Computed values

MgZnO$_2$, Pmc2₁ phase, with 12.5% of Mg replaced by Zr (2.6 × 10^21 cm^-3), ordered alloy, charge-neutral dopants repeated periodically, cell at the pristine-host r2SCAN lattice, dopant site symmetry m (Cs), spin-orbit omitted by LAK on r²SCAN geometries (remark: not checked against measurements; the host is distorted throughout the cell; another form is close in energy, and other methods may prefer it) → shift on doping of the lowest level into which the valence band edge splits -0.437 eV, spectral weight of the lowest level into which the valence band edge splits 31 %, shift on doping of the second-lowest level into which the valence band edge splits -0.023 eV, spectral weight of the second-lowest level into which the valence band edge splits 43 %
YAl3N4 in Cm, Cd on Al's site, an ordered alloy, on the 2a site with 4 N neighbours at a mean 1.96 Å by HSE06 hybrid DFT → distance from the Cd atom to its nearest neighbour, N (charge 0) 2.21 Å, displacement of the Cd atom from the lattice site (charge 0) 0.17 Å, distance from the Cd atom to its nearest neighbour, N (charge -1) 2.23 Å, displacement of the Cd atom from the lattice site (charge -1) 0.05 Å
freestanding ZrO$_2$ membrane with (001) faces and 6 cation layers, derived from the polar oIII polymorph (Pca2_1), 27 Å² surface cell, each face with 1 O replaced at 2 Cl per O, polar along [001], faces identified by polarization as cut by r²SCAN on r²SCAN+rVV10 geometries (remark: not checked against measurements; the film left that phase as it relaxed, and what it became depends on the search; rough, as the bare film leaves this phase) → energy change from the bare film (per O replaced by 2 Cl, taking up HCl and giving off H2O, negative if favorable) -0.688 eV
missing O atom near the interface of noncrystalline Al$_2$O$_3$ with the β-Ga$_2$O$_3$(-201) surface, 1.4 Å into the amorphous Al2O3 from interface 1, total charge +2, reaction: H in the O vacancy + H on a nearby anion → the vacancy + H2 by r²SCAN + harmonic transition-state theory (remark: one path at one site in one model; only H's modes are counted; no tunnelling; not checked against measurements) → kinetic isotope effect on the forward rate, hydrogen over deuterium (at 125 °C) 3.1, kinetic isotope effect on the forward rate, hydrogen over deuterium (at 400 °C) 2.1, kinetic isotope effect on the reverse rate, hydrogen over deuterium (at 125 °C) 1.8, kinetic isotope effect on the reverse rate, hydrogen over deuterium (at 400 °C) 1.9
clean Si(001)-(2×1), reaction B2H6(g) → BH3* + BH3* (dissociative adsorption; the two halves go to opposite ends of two neighbouring dimers) at whichever two nearby dimer atoms give the lowest path (bare Si and bare Si), A = 2.36 nm² per surface cell by rev-vdW-DF2//r²SCAN+rVV10 (remark: r2SCAN+rVV10 missed its lab check on barriers) → transition-state energy (relative to the separated reactants) -0.26 eV
pristine β-Si$_3$N$_4$(0001), surface Si atom (bonded to 3 N, and to F of the adsorbate; 0.4 Å below the adsorbate-free surface's top heavy atom) beside intact adsorbed octafluorocyclobutane, at a coverage of 0.67/nm² by r²SCAN+rVV10 (remark: the surface is metastable, as it has a lower form; at best metastable, as a reacted form is lower) → shortest bond length Si-N 1.60 Å, longest bond length Si-N 1.76 Å, bond length Si-F (to the adsorbate) 1.95 Å
W on Ga's site with added H near the interface of amorphous Al2O3 on amorphous InGa3Zn2O8, 6.4 Å into the amorphous InGa3Zn2O8 from interface 1 by HSE06 hybrid DFT (remark: one site in one model) → net spin moment (charge state +4) 0.00 μB
alpha-quartz SiO2 in P3221, Mg on Si's site next to S on O's site, charge +1, spin 1/2, about C1 symmetry, nucleus: O with 1 Si at 1.59 Å and 1 Mg at 1.86 Å, 2.53 Å from the atom with the most spin by r²SCAN on HSE06 geometries (remark: this charge is never the stable one; in a test radical the isotropic part was over 25% off the all-electron value) → isotropic ¹⁷O hyperfine coupling a -53.3 MHz, axial ¹⁷O hyperfine coupling b (A∥ = a + 2b) -22.1 MHz
a (111) superlattice of rock-salt SrO and BaO, 3 and 1 cation planes in turn, stress-free, space group R-3m by HSE06 on r²SCAN+rVV10 geometries (remark: not checked against measurements) → computed band gap 4.22 eV
SiH$_2$Cl$_2$(ads) on (Ni,Si)-terminated NiSi(111) with CH$_2$CHCH$_2$(ads) already present at 1.7 nm⁻², in-plane cell area 1.16 nm² by optB88-vdW//rev-vdW-DF2 (remark: the same calculation in rev-vdW-DF2 missed its lab check on clean surfaces) → adsorption energy (negative if bound) -0.53 eV, change in adsorption energy from the clean surface (positive if weaker) -0.04 eV
amorphous In-Ga-Zn oxide (In:Ga:Zn = 1:3:6), In atom (neighbours O at 2.10, 2.13, 2.17 and 2.20 Å; H at 1.87 Å; nearest metal Ga at 3.24 Å; 1.86 Å from the defect) at an O vacancy holding one H (charge +1; as H on metal; the missing O was bonded to 3 In and 1 Zn; nearest metals In at 2.2 Å, In at 2.5 Å, Zn at 2.5 Å, In at 2.5 Å and In at 3.0 Å) by HSE06 ΔSCF on r²SCAN geometries (remark: not checked against measurements; a learned potential made the glass; without the cell's charged background, about 0.2 eV higher per unit of positive charge) → core-level In 3d binding-energy shift (relative to its element's mean in the defect-free film) 0.38 eV
Zr monomer on Rh(100) by transition-state theory on RPBE with r²SCAN+rVV10's prefactor (remark: the same calculation in r2SCAN+rVV10 missed its lab check on barriers) → rate per path of hopping in the easiest direction (25 °C) 0.65 s⁻¹, rate per path of hopping in the easiest direction (100 °C) 210 s⁻¹, rate per path of hopping in the easiest direction (250 °C) 150000 s⁻¹, rate per path of hopping in the easiest direction (400 °C) 5.8e+06 s⁻¹
anatase titanium dioxide, Bi-on-Ti substitution (BiTi), 0 charge state, electron spin 1/2, approximately tetragonal (D$_{2d}$) center by HSE06 hybrid DFT (remark: this charge is never the stable one) → net spin on all the Bi atoms 0.22 electrons, net spin on all the O atoms 0.64 electrons, net spin on all the Ti atoms 0.13 electrons
am-In$_2$O$_3$, In atom (bonded to 6 O; 2.62 Å from the defect) at interstitial H (charge -1; as a hydroxyl; nearest metals In at 2.5 Å, In at 2.6 Å, In at 2.8 Å, In at 2.9 Å and In at 3.0 Å) by r2SCAN meta-GGA (remark: such values missed their lab check, which had only other elements; a learned potential made the glass; it may ionize in a larger cell; metals trap two of the electrons, and in HSE06 such forms are almost never as stable as charge +1; includes a lasting rearrangement of the glass) → quadrupole coupling C_Q of ¹¹⁵In 146 MHz, field-gradient asymmetry η 0.35
ferroelectric orthorhombic hafnium oxide, Ti-on-Hf substitution adjacent to a H interstitial (Ti$_{\mathrm{Hf}}$–H$_{\mathrm{i}}$), C1-symmetric defect with net charge -3 by PBEsol at r²SCAN's lattice → mean distance from H to 2 Hf neighbours (for the defect's H) 1.965 Å
w-aluminum nitride, Ga-on-Al substitution adjacent to a Zr-on-Al substitution (GaAl–ZrAl), charge 0, spin 1/2, about Cs symmetry, nucleus: Al with 4 N at 1.87 to 1.93 Å, 2.93 Å from the atom with the most spin, mean of 2 alike by HSE06 hybrid DFT → quadrupole coupling eQVzz/h of ²⁷Al -4.15 MHz, field-gradient asymmetry η 0.54, net spin on the atom (in its Voronoi cell) 0.022 electrons, net p spin on the atom (in its PAW sphere) 0.001 electrons, net d spin on the atom (in its PAW sphere) 0.003 electrons
gaseous TaPhF4, name: tetrafluoro(phenyl)tantalum by G0W0@ωB97X-D3(BJ)//ωB97X-D3(BJ) (remark: not checked against measurements) → binding energy of occupied level 19 (counted from the highest, with levels of like energy grouped) 17.4 eV, binding energy of occupied level 20 (counted from the highest, with levels of like energy grouped) 17.7 eV, binding energy of occupied level 21 (counted from the highest, with levels of like energy grouped) 20.0 eV, binding energy of occupied level 22 (counted from the highest, with levels of like energy grouped) 24.0 eV, binding energy of occupied level 23 (counted from the highest, with levels of like energy grouped) 26.8 eV, binding energy of occupied level 24 (counted from the highest, with levels of like energy grouped) 35.9 eV
beta-gallium oxide, Mo-on-Ga substitution (MoGa), charge +2, spin 1/2, on the Ga site with 6 O at a mean 2.00 Å, about Cs symmetry, nucleus: Ga with 4 O at 1.81 to 1.94 Å, 3.38 Å from the atom with the most spin by r²SCAN on HSE06 geometries → quadrupole coupling eQVzz/h of ⁶⁹Ga 32.0 MHz, net spin on the atom (in its Voronoi cell) 0.000 electrons
hydroxyl-covered hexagonal La$_2$O$_3$(0001) bearing 10.0 OH groups per square nanometer, O atom (bonded to C, and to 2 La of the surface) of intact adsorbed acetic acid, at a coverage of 0.83/nm² by PBEsol ΔSCF on r²SCAN+rVV10 geometries (remark: its lab check passed, but had no case like this; one of several forms of this termination; the surface is metastable, as it has a lower form; at best metastable, as a reacted form is lower; a bond of the surface opens; a little less sure, as it converged slowly) → core-level O 1s binding energy (from the vacuum level of the adsorbate-free surface, calibrated to one measured line) 534.35 eV
dissociation of adsorbed Al(CH$_3$)$_2$Cl into adsorbed Al(CH$_3$)Cl and CH$_3$ on Al-terminated Al$_3$Ti(110) with 15.0 preadsorbed F atoms per nm², in-plane cell area 1.4 nm² by harmonic transition-state theory on optB88-vdW//rev-vdW-DF2 (remark: the same calculation in rev-vdW-DF2 missed its lab check on clean surfaces' barriers; the surface itself rearranges; the layer rearranges into a higher form than its reference, and a lower one may exist; the layer has a lower arrangement that the search missed; the barrier may be too high, as the path starts above the reactants' lowest state; may include a further rebuilding of the surface; may be too fast, as any rise to the separated fragments isn't counted) → log10 of the forward rate constant in s⁻¹ (200 °C) -3.2, log10 of the forward rate constant in s⁻¹ (300 °C) -0.5, log10 of the forward rate constant in s⁻¹ (400 °C) 1.4
(2×1)-reconstructed Si$_{0.5}$Ge$_{0.5}$(100) with each dimer atom capped by a single Cl, surface Cl atom (bonded to Ga of the adsorbate; 0.7 Å below the adsorbate-free surface's top heavy atom) beside reacted GaMe3 (split into C2H6ClGa (with Cl from the slab, on Cl) and CH3 (on Ge)), at a coverage of 0.82/nm² by r²SCAN ΔSCF on r²SCAN+rVV10 geometries (remark: its lab check passed, but had no case like this; one random arrangement of the alloy; other products may be lower) → core-level Cl 2p3/2 binding energy (from the vacuum level of the adsorbate-free surface, calibrated to one measured line) 203.81 eV
4H-SiC in P63mc, Cl on C's site next to Ti on Si's site, 4H polytype, charge 0, spin 1/2, on the quasi-cubic site of C and the quasi-cubic site of Si, about Cs symmetry, nucleus: C with 3 Si at 1.84 to 1.87 Å and 1 Ti at 1.96 Å, 1.96 Å from the atom with the most spin by DD-PBE0 on HSE06 geometries (remark: the ground state is unsure) → isotropic ¹³C hyperfine coupling a -8.41 MHz, axial ¹³C hyperfine coupling b (A∥ = a + 2b) 0.71 MHz, net spin on the atom (in its Voronoi cell) -0.009 electrons
AlTiN$_2$ in I4$_1$/amd, No. 141, vacancy-assisted Be migration, ordered alloy, substitutional on the N site, paired with a N vacancy by r2SCAN meta-GGA (remark: not checked against measurements) → solute-vacancy binding energy (positive if they attract) 0.60 eV
zinc-blende-type Al$_{0.75}$Sc$_{0.25}$N alloyed with Mg and Si at cation fractions of 2.08% and 2.08%, respectively, zero stress, one Al$_{34}$Sc$_{12}$SiMgN$_{48}$ special quasirandom structure (SQS) by HSE06 on r²SCAN+rVV10 geometries (remark: this method missed its lab check) → computed band gap (counting any defect levels) 3.82 eV